First-principles data

Calculations on the (H$_{\mathrm{i}}$ + Be$_{\mathrm{C}}$) complex in cubic diamond (C) (charge -1, atom: Be with 1 H at 1.22 Å and 4 C at 1.59 to 1.87 Å, part of the defect) with HSE06 ΔSCF on r2SCAN geometries (remark: such values missed their lab check, which had only other elements; one k-point can split like atoms by about 0.3 eV) yield a core-level Be 1s binding-energy shift (relative to Be on C's site at charge -2) of 2.69 eV.
With HSE06 ΔSCF on r2SCAN geometries, we obtain for Be on Si's site next to Cl on C's site in 4H-SiC (P63mc) (4H polytype, charge +1, on the C site with 4 Si at 1.89 Å and the Si site with 4 C at 1.89 to 1.90 Å, atom: Be with 3 C at 1.80 to 1.81 Å and 1 Cl at 2.25 Å, part of the defect) (remark: such values missed their lab check, which had only other elements) a core-level Be 1s binding-energy shift (relative to Be on Si's site at charge -2) of 1.84 eV.